First-principles data

Si1 Sr1 Zn1 (P-6m2) by r2SCAN -> ħω_p 2.81 eV, √⟨v_F²⟩ 4.43 ×10⁵ m/s, ρ_0 × λ 31.9 ×10⁻¹⁶ Ω m², lowest plasma frequency ω_p 1.89 eV, ħω_p (max) 3.17 eV, figure of merit ρλ along the optimal transport axis 26.8 ×10⁻¹⁶ Ω m²
K2LiRh3F12 (R-3m) by r2SCAN -> energy separation ΔE to the next valence band 0.01 eV